Formula; Space group; System; Functional; Result
In5BeO8; F-43m; -; MACE-MPA-0 (machine-learned potential); "VRH shear modulus G 45.72 GPa; VRH Young's modulus 121.2 GPa; elastic constant C11 176.1 GPa; elastic constant C12 85.18 GPa; elastic constant C44 45.89 GPa; VRH Poisson's ratio 0.325"
Rb2ZnS2; Ibam; -; PET-OMAD-S (machine-learned potential); "VRH shear modulus G 11.04 GPa; VRH Young's modulus 28.83 GPa; VRH Poisson's ratio 0.305; longitudinal wave speed cL in a polycrystal 3.329 km s⁻¹; vt (polycrystal) 1.762 km s⁻¹; ΘD (elastic) 193.0 K"
Cd5ZnSe3Te3; Pm; -; SevenNet-0 (machine-learned potential); "VRH shear modulus G 11.48 GPa; VRH Young's modulus 31.36 GPa; VRH Poisson's ratio 0.365; longitudinal wave speed cL in a polycrystal 3.161 km s⁻¹; vt (polycrystal) 1.457 km s⁻¹; ΘD (elastic) 154.1 K"
Cd2BaRb2Se4; C2/m; -; PET-OMat-S (machine-learned potential); "VRH shear modulus G 7.96 GPa; VRH Young's modulus 20.34 GPa; VRH Poisson's ratio 0.278; longitudinal wave speed cL in a polycrystal 2.417 km s⁻¹; vt (polycrystal) 1.340 km s⁻¹; ΘD (elastic) 135.4 K"
Cu6Co; C2/m; -; MACE-MPA-0 (machine-learned potential); "VRH shear modulus G 53.03 GPa; VRH Young's modulus 141.1 GPa; VRH Poisson's ratio 0.330; longitudinal wave speed cL in a polycrystal 4.871 km s⁻¹; vt (polycrystal) 2.454 km s⁻¹; ΘD (elastic) 359.2 K"
Hf5As4; I4/m; -; PET-OMAD-S (machine-learned potential); "VRH shear modulus G 34.48 GPa; VRH Young's modulus 90.72 GPa; elastic constant C11 110.7 GPa; elastic constant C12 75.50 GPa; elastic constant C13 56.00 GPa; elastic constant C33 142.1 GPa"
Sr2AuP; R3m; on the lattice of Ba2AuP; PBEsol; "VRH shear modulus G 10.80 GPa; VRH Young's modulus 26.91 GPa; elastic constant C11 42.37 GPa; elastic constant C12 12.14 GPa; elastic constant C13 5.81 GPa"
SnGe9Si2; P-4m2; -; GFN1-xTB (tight binding); "VRH shear modulus G 31.27 GPa; VRH Young's modulus 81.48 GPa; elastic constant C11 111.8 GPa; elastic constant C12 43.12 GPa; elastic constant C13 52.87 GPa; elastic constant C33 98.93 GPa"
ZnPb3Se4; R-3m; -; PET-OMAD-S (machine-learned potential); "VRH shear modulus G 13.91 GPa; VRH Young's modulus 38.38 GPa; elastic constant C11 60.29 GPa; elastic constant C12 48.85 GPa; elastic constant C13 43.63 GPa; elastic constant C33 89.02 GPa"
Ca2RuNbO6; C2/m; -; MACE-MPA-0 (machine-learned potential); "VRH shear modulus G 55.18 GPa; VRH Young's modulus 149.1 GPa; VRH Poisson's ratio 0.351; longitudinal wave speed cL in a polycrystal 6.939 km s⁻¹; vt (polycrystal) 3.322 km s⁻¹; ΘD (elastic) 481.9 K"
InZr2Hf; P4/mmm; -; PET-OMat-S (machine-learned potential); "VRH shear modulus G 50.27 GPa; VRH Young's modulus 127.7 GPa; elastic constant C11 139.9 GPa; elastic constant C12 69.77 GPa; elastic constant C13 69.26 GPa; elastic constant C33 137.8 GPa"
Mn2Al3Ga3; Cmm2; -; PET-OMat-S (machine-learned potential); "VRH shear modulus G 54.63 GPa; VRH Young's modulus 139.6 GPa; ΔE vs. C222 order 6.031 meV atom⁻¹; VRH Poisson's ratio 0.278; longitudinal wave speed cL in a polycrystal 5.552 km s⁻¹; vt (polycrystal) 3.079 km s⁻¹"